Simulation summary

| compound | system | method | remark | result |
|---|---|---|---|---|
| surface reaction MoO2Cl2_ads → MoO2Cl_ads + Cl_ads on single-crystal Mo(111) | - | RPBE//rev-vdW-DF2 | this method puts whole depositions too far uphill | energy change of the surface reaction, each species adsorbed on its own -0.75 eV |
| reaction Ru(cymene)* → Ru(cyclo[C(C(CH3)2)CHCHC(CH3)CHCH])* + H* on Ru(0001) | cymene: p-cymene | r2SCAN+rVV10//rev-vdW-DF2 | this method puts whole depositions too far uphill | energy change of the surface reaction, each species adsorbed on its own -0.67 eV |
| Si0.5Ge0.5(100)-(2×1), with one H on each dimer atom | etch step (*Ge)GeH3 + H(g) → *Ge• + GeH4(g) (H• breaking the last Ge-Ge back bond; once the site has reacted with 2 H2), 1.22 nm² cell | r2SCAN+rVV10 | not checked against measurements; one random arrangement of the alloy | energy of reaction between the separated reactants and the separated products -1.42 eV |
| a-SiO2 slab with 4.1 surface OH per nm² | reaction [C2H3O2]* + TiCl4 → Cl* + [C2H3O2]TiCl3 at a full inhibitor layer of acetic acid (bound by AcOH + OH* → C2H3O2* + H2O; 3.4 per nm²), less one molecule per cell,, 1.45 nm² cell | optB88-vdW//r2SCAN+rVV10 | not checked against measurements; one patch of a glass that a learned potential made; the slab has a lower form | ΔE_rxn (separated reactants → adsorbed products) -0.69 eV; E(separated products) − E(separated reactants) 0.39 eV |
| (0001)-oriented wurtzite ZnO with a hydroxyl-terminated surface carrying 5.6 bridged OH groups/nm² | reaction O-H* + SiMe3(NMe2) → O-SiMe3* + HNMe2 (SiMe3(NMe2) = (dimethylamino)trimethylsilane), 1.08 nm² cell | r2SCAN+rVV10 | not checked against measurements; the polar slab has an unscreened field | ΔE_rxn (separated reactants → adsorbed products) -1.50 eV; E(separated products) − E(separated reactants) -0.90 eV; overall reaction energy, separated reactants to separated products (annealed surface) -1.03 eV; product desorption energy 0.60 eV |
| a-Al2O3 slab with 7.2 surface OH per nm² | reaction O-H* + Ru(EtCp)2 → O-Ru(EtCp)* + EtCpH (Ru(EtCp)2 = bis(ethylcyclopentadienyl)ruthenium) at a full inhibitor layer of acetic acid (bound by AcOH + OH* → C2H3O2* + H2O; 5.4 per nm²), less one molecule per cell,, 1.11 nm² cell | r2SCAN+rVV10 | not checked against measurements; one patch of a glass that a learned potential made; the reference layer relaxed to a lower form; the slab has a lower form | ΔE_rxn (separated reactants → adsorbed products) 1.12 eV; E(separated products) − E(separated reactants) 1.91 eV |
| bond scission of adsorbed CH3NH that gives CH3* and NH* on Si-terminated WSi2(112) with the tetragonal crystal structure | - | r2SCAN+rVV10//rev-vdW-DF2 | not checked against measurements | energy change of the surface reaction, each species adsorbed on its own -0.88 eV |
| the reaction TaH* → Ta* + H* on Si-terminated TaSi2(10-12) | - | r2SCAN+rVV10//rev-vdW-DF2 | this method puts whole depositions too far uphill; the surface itself rearranges | energy change of the surface reaction, each species adsorbed on its own 0.19 eV |
| elementary step Al(C2H5)3Cl* → Al(C2H5)2Cl* + C2H5* on NiAl(110) with mixed Al/Ni termination | - | RPBE//rev-vdW-DF2 | this method puts whole depositions too far uphill | energy change of the surface reaction, each species adsorbed on its own -0.43 eV |
| reaction Al(CH3CH(CH3)O)(N(CH3)2)2* → Al(CH3CH(CH3)O)(N(CH3)2)* + N(CH3)2* on Al-terminated Al3Ti(110) | - | rev-vdW-DF2 | this method puts whole depositions too far uphill | energy change of the surface reaction, each species adsorbed on its own -0.04 eV |
| Si(100)-(2×1), with one Br on each dimer atom | etch step (*Si)SiBr3 + *Si-Br → *Si-*Si + SiBr4(g), where the two that stay were already bonded before the step (SiBr4 leaving, with a neighbour's Br; once the site has reacted with 2 HBr), 1.18 nm² cell | HSE06-D3(BJ)//r2SCAN+rVV10 | r2SCAN+rVV10 missed its lab check on desorption; includes the strain of a crowded layer | energy of reaction with the products at infinite separation 1.07 eV; desorption energy (E_des) of the gas-phase product 0.83 eV |
| Si40O40N18C10H14 model of amorphous SiOCN with 11 at.% hydrogen | reaction Si-N + H2O → Si-OH + H-N of one molecule with one Si-N bond, mean over 3 typical bonds | rev-vdW-DF2 on r2SCAN+rVV10 geometries | the same calculation in r2SCAN+rVV10 missed its lab check on reaction energies; the glass is a bond-switching model; at some sites the attacked bond doesn't fully break; at some sites it includes a lasting rearrangement of the glass | E(product) − E(empty glass) − E(free molecule) 0.80 eV |
| MoO(NH2)(OH)(ad) → MoO(NH)(OH)(ad) + H(ad) on β-Mo2N(001) (Mo/N-terminated) | - | RPBE//rev-vdW-DF2 | this method puts whole depositions too far uphill | energy change of the surface reaction, each species adsorbed on its own 0.11 eV |
| amorphous Si3N4 with 4.3 NH2 and 4.3 NH per nm² | reaction MeSO3H → CH3SO3* + H* (MeSO3H = methanesulfonic acid), 1.16 nm² cell | ωB97M-V//r2SCAN+rVV10 | not checked against measurements; its edge-sharing tetrahedra may be unusually reactive; one patch of a glass that a learned potential made; the slab has a lower form | ΔE_rxn (separated reactants → adsorbed products) -1.83 eV |
| surface reaction CH3CCH_ads → CH2CCH_ads + H_ads on single-crystal Rh(211) | - | RPBE//rev-vdW-DF2 | not checked against measurements | energy change of the surface reaction, each species adsorbed on its own 0.10 eV |
| surface reaction CH3CO_ads → CH3_ads + CO_ads over Ir(111) | - | rev-vdW-DF2 | not checked against measurements | energy change of the surface reaction, each species adsorbed on its own -0.48 eV |